First-principles data

[rev-vdW-DF2//r2SCAN+rVV10] fluorinated β-Ga2O3(010), with 11.6 F per nm², reaction Ga(CH3)2* + F* + CH4(g) → Ga(CH3)3* + HF(g) at a top Ga atom (originally bonded to 3 F and 2 O), 1.37 nm² cell (remark: not checked against measurements; a state may be metastable; the surface is metastable, as it has a lower form): reaction energy of the ligand's uptake = 1.85 eV
[PBEsol ΔSCF on r2SCAN+rVV10 geometries] hydroxylated monoclinic ZrO₂(1̄11) surface (4.5 bridging OH/nm²), O atom (in C4H13N2OZr; bonded to H and Zr, and to Zr of the surface) of the adsorbed product of the step O-Zr(NMe2)3* + H2O → O-Zr(NMe2)2(OH)* + HNMe2 (earlier: Zr(NMe2)4 binds at O-H and loses NMe2 as HNMe2), surface coverage 0.75 nm⁻² (remark: not checked against measurements; the product may have lower forms): core-level O 1s binding-energy shift (relative to O bonded to 2 H in gaseous H2O) = -3.20 eV
[LAK on r2SCAN geometries] amorphous InGaZnO4 of low density (5.24 g/cm³), Zn atom (bonded to 4 O; 3.02 Å from the defect) at an O vacancy holding one H (charge -1; as H on metal; the missing O was bonded to 2 Ga and 1 Zn; nearest metals Ga at 1.4 Å, Ga at 1.4 Å, Zn at 1.9 Å, Ga at 3.8 Å and In at 3.8 Å) (remark: such values missed their lab check; a learned potential made the glass; metals trap two of the electrons, and in HSE06 such forms are almost never as stable as charge +1; the sign means little, as η is near 1): quadrupole coupling C_Q of ⁶⁷Zn = 24.3 MHz
[ωB97M-V without VV10//ωB97X-D3(BJ)] gaseous CoEt(CO)3, name: tricarbonyl(ethyl)cobalt (remark: not checked against measurements): mean static electronic polarizability = 14.8 Å³
[r2SCAN+rVV10] bare Si(100) in the p(2×2) buckled-dimer reconstruction, Cl atom (in Cl2Hf; bonded to Hf; one of 2 alike) of reacted HfCl4 (split into Cl2Hf (on Si) and 2 × Cl (on Si)), surface coverage 0.85 nm⁻² (remark: other products may be lower): bond length Cl-Hf = 2.29 Å, height above the adsorbate-free surface's top heavy atom = 3.3 Å
[optB88-vdW//rev-vdW-DF2] reaction 6 Al(C2H5)3(g) + 1/2 [ScI3]2(g) → Al3Sc(s) + 3 Al(C2H5)2I(g) + 12 C2H4(g) + 6 H2(g) (remark: this method missed its lab check, putting depositions too far uphill): electronic reaction energy = 10.68 eV, reaction free energy with each gas at 1 bar (200 °C) = 0.11 eV, reaction free energy with each gas at 1 bar (300 °C) = -1.74 eV, reaction free energy with each gas at 1 bar (400 °C) = -3.57 eV
[GGA-PBEsol] 4H-SiC in P6₃mc, interstitial phosphorus (Pᵢ) diffusion, path: the lowest for long-range travel within one plane, charge +3 (remark: a rival form or path lies close; not checked against measurements): lowest principal value of the saddle's elastic dipole less the ground state's orientation average (positive if it expands the crystal) = -17.4 eV, middle principal value of the saddle's elastic dipole less the ground state's orientation average (positive if it expands the crystal) = -16.5 eV, highest principal value of the saddle's elastic dipole less the ground state's orientation average (positive if it expands the crystal) = -10.7 eV
[ωB97M-V//ωB97X-D3(BJ)] the gas-phase dissociative ionization e⁻ + AlF3(PMe3) → AlF2(PMe3)⁺ + F + 2 e⁻ (remark: not checked against measurements): thermochemical threshold energy at 0 K = 12.63 eV